## gas-phase dissociative electron attachment e⁻ + BMeCl2 → BMeCl + Cl⁻
CCSD(T)//ωB97X-D3(BJ) results
remark: not checked against measurements
thermodynamic threshold energy at 0 K: 1.66 eV

## gas-phase ion-pair formation e⁻ + MoO2Me → Mo(O)Me⁺ + O⁻ + e⁻
B2GP-PLYP-D3(BJ)//ωB97X-D3(BJ) results
remark: not checked against measurements
thermodynamic threshold energy at 0 K: 12.84 eV

## the gas-phase dissociative electron attachment e⁻ + InO(OH) → In(OH) + O⁻
B2GP-PLYP-D3(BJ)//ωB97X-D3(BJ) results
remark: not checked against measurements
thermodynamic threshold energy at 0 K: 0.97 eV

## H-atom loss on electron ionization of gaseous InH₃ (products: InH₂⁺ + H + 2 e⁻)
CCSD(T)//ωB97X-D3(BJ) results
remark: not checked against measurements
thermodynamic threshold energy at 0 K: 9.72 eV

## gas-phase dissociative ionization e⁻ + InH2(OSiMe3) → InH2 + OSiMe3⁺ (rearranged) + 2 e⁻
B2GP-PLYP-D3(BJ)//ωB97X-D3(BJ) results
remark: not checked against measurements
thermodynamic threshold energy at 0 K: 10.14 eV

## dissociation of an isolated GaH₂F molecule into GaHF and H⁻ upon capture of a free electron
CCSD(T)//ωB97X-D3(BJ) results
remark: not checked against measurements
thermodynamic threshold energy at 0 K: 2.65 eV

## gas-phase dissociative electron attachment e⁻ + RuCp(CO) → RuCp⁻ + CO
B2GP-PLYP-D3(BJ)//ωB97X-D3(BJ) results
remark: not checked against measurements; a ground state's spin is unsure
thermodynamic threshold energy at 0 K: 2.09 eV

## gas-phase ion-pair formation e⁻ + n-C3F7 → C3F6⁺ + F⁻ + e⁻, parent molecule: heptafluoropropyl radical
ωB97M-V//ωB97X-D3(BJ) results
remark: not checked against measurements
thermodynamic threshold energy at 0 K: 9.47 eV